When thermal ALD of RhSi on Si-terminated MnP-type RhSi(011) (axes b < a < c) from Rh(acac)3, then SiH4, then H2 (doses: 10 Pa for 2 s then 100 Pa for 10 s then 100 Pa for 10 s, with 5 s purges, acac: acetylacetonate) is calculated with a mean-field microkinetic model on r²SCAN+rVV10//rev-vdW-DF2 (worse than guessing on published processes) (remark: this model missed its lab check; growth from the precursor alone may be false; the model has no sink for the precursor's carbon, so any that stays limits growth; no growth of RhSi, with solid SiO2 favoured; that may be false, as this functional puts deposition too far uphill; not yet steady), the net areal density of Rh atoms added per cycle at 200 °C is 0.00 atoms/nm² and the net areal density of Si atoms added per cycle at 200 °C is 0.00 atoms/nm². We ran a mean-field microkinetic model on RPBE//rev-vdW-DF2 (worse than guessing on published processes) on thermal atomic layer deposition of rhodium from Rh(cod)Cp and (CH3)3CNH2 on the Rh(111) surface (doses: 10 Pa for 2 s then 100 Pa for 10 s, with 5 s purges, cod: 1,5-cyclooctadiene) (remark: this model missed its lab check; the model has no sink for the precursor's carbon, so any that stays limits growth; no growth of Rh; that may be false, as this functional puts deposition too far uphill) and found that its net areal density of Rh atoms added per cycle at 100 °C is 0.00 atoms/nm², its net areal density of Rh atoms added per cycle at 200 °C is 0.00 atoms/nm² and its net areal density of Rh atoms added per cycle at 300 °C is 0.00 atoms/nm².